La4 O9 Zn3 [P21/c] by r²SCAN (remark: with most of the surface rearranged) -> surface energy weighted by Wulff facet area fractions 0.81 J m⁻², surface area fraction of the dominant form on the equilibrium crystal shape 46 %, flatness of the Wulff polyhedron 1.1, Wulff shape elongation 1.002, degree of sphericity of the equilibrium crystal habit 0.89, energy of formation for a particle 5 nanometres in size -2.749 eV atom⁻¹
Li1 Sn4 Te5 [C2/m] by r2SCAN+rVV10 -> surface energy weighted by Wulff facet area fractions 0.38 J m⁻², surface area fraction of the dominant form on the equilibrium crystal shape 21 %, flatness of the Wulff polyhedron 1.01, Wulff shape elongation 1.01, degree of sphericity of the equilibrium crystal habit 0.93, energy of formation for a particle 5 nanometres in size -0.311 eV atom⁻¹
MoGe2 (molybdenum digermanide) [P6222] by GGA-PBEsol -> surface energy weighted by Wulff facet area fractions 1.506 J m⁻², surface area fraction of the dominant form on the equilibrium crystal shape 52 %, flatness of the Wulff polyhedron 1, Wulff shape elongation 1.07, degree of sphericity of the equilibrium crystal habit 0.96, energy of formation for a particle 5 nanometres in size -0.024 eV atom⁻¹
Ti2ZnN MAX phase by r²SCAN -> surface energy weighted by Wulff facet area fractions 1.94 J m⁻², surface area fraction of the dominant form on the equilibrium crystal shape 46.1 %, flatness of the Wulff polyhedron 1, Wulff shape elongation 1.15, degree of sphericity of the equilibrium crystal habit 0.94, energy of formation for a particle 5 nanometres in size -0.937 eV atom⁻¹
O4 Ru1 Zn1 [P21/c] by r²SCAN -> surface energy weighted by Wulff facet area fractions 0.642 J m⁻², surface area fraction of the dominant form on the equilibrium crystal shape 54 %, flatness of the Wulff polyhedron 1.02, Wulff shape elongation 1.7, energy of formation for a particle 5 nanometres in size -1.033 eV atom⁻¹
Co8 Mn1 Y3 [R-3m] by r²SCAN -> surface energy weighted by Wulff facet area fractions 1.664 J m⁻², surface area fraction of the dominant form on the equilibrium crystal shape 30 %, flatness of the Wulff polyhedron 1.04, Wulff shape elongation 1, degree of sphericity of the equilibrium crystal habit 0.96, energy of formation for a particle 5 nanometres in size 0.097 eV atom⁻¹
Nb1 Si1 [Cmcm] by GGA-PBEsol -> surface energy weighted by Wulff facet area fractions 1.65 J m⁻², surface area fraction of the dominant form on the equilibrium crystal shape 78 %, flatness of the Wulff polyhedron 1.06, Wulff shape elongation 1.2, degree of sphericity of the equilibrium crystal habit 0.87, energy of formation for a particle 5 nanometres in size -0.428 eV atom⁻¹
Sc5 Te2 [C2/m] by r2SCAN+rVV10 -> surface energy weighted by Wulff facet area fractions 1.038 J m⁻², surface area fraction of the dominant form on the equilibrium crystal shape 18 %, flatness of the Wulff polyhedron 1.11, Wulff shape elongation 1, degree of sphericity of the equilibrium crystal habit 0.94, energy of formation for a particle 5 nanometres in size -0.544 eV atom⁻¹
Cu2TiTe3 [C2/m] by r²SCAN -> surface energy weighted by Wulff facet area fractions 0.24 J m⁻², surface area fraction of the dominant form on the equilibrium crystal shape 56 %, flatness of the Wulff polyhedron 2.664, Wulff shape elongation 1.18, degree of sphericity of the equilibrium crystal habit 0.71, energy of formation for a particle 5 nanometres in size -0.432 eV atom⁻¹
Pt1 S7 V2 [C2/m] by r2SCAN+D4 -> surface energy weighted by Wulff facet area fractions 0.30 J m⁻², surface area fraction of the dominant form on the equilibrium crystal shape 43 %, flatness of the Wulff polyhedron 2.18
Hf3 Ir2 Y1 [Fd-3m] by r²SCAN -> surface energy weighted by Wulff facet area fractions 1.528 J m⁻², surface area fraction of the dominant form on the equilibrium crystal shape 47 %, flatness of the Wulff polyhedron 1, Wulff shape elongation 1, degree of sphericity of the equilibrium crystal habit 0.96, energy of formation for a particle 5 nanometres in size -0.388 eV atom⁻¹
Cu1 Ge1 Si3 Zr2 [Cmcm] by r²SCAN -> surface energy weighted by Wulff facet area fractions 1.64 J m⁻², surface area fraction of the dominant form on the equilibrium crystal shape 27 %, flatness of the Wulff polyhedron 1.025, Wulff shape elongation 1.03, degree of sphericity of the equilibrium crystal habit 0.94, energy of formation for a particle 5 nanometres in size -0.363 eV atom⁻¹
Co8 Cu1 Zr3 [R-3m] by r²SCAN -> surface energy weighted by Wulff facet area fractions 2.26 J m⁻², surface area fraction of the dominant form on the equilibrium crystal shape 25 %, flatness of the Wulff polyhedron 1.03, Wulff shape elongation 1, degree of sphericity of the equilibrium crystal habit 0.97, energy of formation for a particle 5 nanometres in size 0.073 eV atom⁻¹
Ca3 Si4 [Immm] by r²SCAN -> surface energy weighted by Wulff facet area fractions 0.618 J m⁻², surface area fraction of the dominant form on the equilibrium crystal shape 74 %, flatness of the Wulff polyhedron 1.02, Wulff shape elongation 1.15, degree of sphericity of the equilibrium crystal habit 0.88, energy of formation for a particle 5 nanometres in size -0.390 eV atom⁻¹
HfVAs [I4/mmm] by r²SCAN -> surface energy weighted by Wulff facet area fractions 1.678 J m⁻², flatness of the Wulff polyhedron 1, Wulff shape elongation 1.11, degree of sphericity of the equilibrium crystal habit 0.93, energy of formation for a particle 5 nanometres in size -0.651 eV atom⁻¹
Ca2 La1 Zn1 [C2/m] by r2SCAN+rVV10 -> surface energy weighted by Wulff facet area fractions 0.737 J m⁻², surface area fraction of the dominant form on the equilibrium crystal shape 25 %, flatness of the Wulff polyhedron 1.08, Wulff shape elongation 1.07, degree of sphericity of the equilibrium crystal habit 0.94, energy of formation for a particle 5 nanometres in size 0.106 eV atom⁻¹
ScHf2N3 [P-3m1] by GGA-PBEsol -> surface energy weighted by Wulff facet area fractions 1.656 J m⁻², surface area fraction of the dominant form on the equilibrium crystal shape 100 %, flatness of the Wulff polyhedron 1, Wulff shape elongation 1, degree of sphericity of the equilibrium crystal habit 0.81, energy of formation for a particle 5 nanometres in size -1.823 eV atom⁻¹
Ga3 Mn2 [P4/m], face: (0 0 1) by r²SCAN -> surface energy weighted by Wulff facet area fractions 0.91 J m⁻², flatness of the Wulff polyhedron 1, Wulff shape elongation 1.03, degree of sphericity of the equilibrium crystal habit 0.88, energy of formation for a particle 5 nanometres in size -0.064 eV atom⁻¹, contribution of {001} to the surface area of the equilibrium crystal shape (ECS) 0.0 %
N4 Sc2 Zr3 [C2/m] by r²SCAN -> surface energy weighted by Wulff facet area fractions 1.53 J m⁻², surface area fraction of the dominant form on the equilibrium crystal shape 66.2 %, flatness of the Wulff polyhedron 1.01, Wulff shape elongation 1.08, degree of sphericity of the equilibrium crystal habit 0.82, energy of formation for a particle 5 nanometres in size -1.647 eV atom⁻¹
BaLaCuSe3 [Pnma] by r2SCAN+rVV10 -> surface energy weighted by Wulff facet area fractions 0.66 J m⁻², surface area fraction of the dominant form on the equilibrium crystal shape 37 %, flatness of the Wulff polyhedron 1.166, Wulff shape elongation 1.05, degree of sphericity of the equilibrium crystal habit 0.92, energy of formation for a particle 5 nanometres in size -1.740 eV atom⁻¹
Dy3 Lu2 Se7 [C2/m] by r²SCAN -> surface energy weighted by Wulff facet area fractions 0.60 J m⁻², surface area fraction of the dominant form on the equilibrium crystal shape 49 %, flatness of the Wulff polyhedron 1.094, Wulff shape elongation 1.01, degree of sphericity of the equilibrium crystal habit 0.88, energy of formation for a particle 5 nanometres in size -1.993 eV atom⁻¹
wolframite-type scandium tantalate, face: (1 2 -1) by r²SCAN -> surface energy weighted by Wulff facet area fractions 1.27 J m⁻², surface area fraction of the dominant form on the equilibrium crystal shape 24 %, flatness of the Wulff polyhedron 1.165, Wulff shape elongation 1.29, degree of sphericity of the equilibrium crystal habit 0.93, energy of formation for a particle 5 nanometres in size -3.363 eV atom⁻¹
Ba3 Hf2 O7 [I4/mmm] by r²SCAN -> surface energy weighted by Wulff facet area fractions 0.89 J m⁻², surface area fraction of the dominant form on the equilibrium crystal shape 47 %, flatness of the Wulff polyhedron 1.787, Wulff shape elongation 1, degree of sphericity of the equilibrium crystal habit 0.85, energy of formation for a particle 5 nanometres in size -3.397 eV atom⁻¹
orthorhombic PtSi [Pnma] by r²SCAN -> surface energy weighted by Wulff facet area fractions 1.34 J m⁻², surface area fraction of the dominant form on the equilibrium crystal shape 25 %, flatness of the Wulff polyhedron 1.12, Wulff shape elongation 1.07, degree of sphericity of the equilibrium crystal habit 0.95, energy of formation for a particle 5 nanometres in size -0.530 eV atom⁻¹